1. magnesium monosulfide (MgS) in P42/mmc, tetragonal: DD-RSH-CAM calculated band gap 2.85 eV
2. IrLi2TeSe5 in P-1, triclinic: HSE calculated band gap 0.00 eV
3. Zn2SeS in I-42d: DD-RSH-CAM with spin-orbit coupling calculated band gap 3.47 eV
4. barium carbonate (BaCO3) in P-62m, hexagonal: DD-r²SCANH with spin-orbit coupling calculated band gap 7.10 eV